| crystal | method | result |
|---|---|---|
| substitutional Ga on Si site 8 (4 Ti, 3 Ge and 1 Si neighbors) in the amorphous Ti0.33(Si,Ge)0.67 contact layer on Si0.5Ge0.5 (sample 4) | PET-MAD (a learned potential, unrelaxed) | segregation energy E_seg from the bulk 0.261 eV |
| In-doped a-Ti0.33Si0.67/Si contact (sample 3, dopant on Si site 4 in plane 2, with 4 Si neighbors) | HSE06+SOC | segregation energy E_seg from the bulk -1.21 eV; electron Schottky barrier shift Δφ_Bn 0.313 eV |
| As for Si in plane 1 (site 1, with 2 Ti and 3 Si as neighbours) at a contact of amorphous Ti0.50Si0.50 on Si, wide sample 1 | r2SCAN (VASP, relaxed) | segregation energy E_seg from the bulk -1.39 eV; electron Schottky barrier shift Δφ_Bn 0.0238 eV; dopant-induced volume change 1.36 Å3 |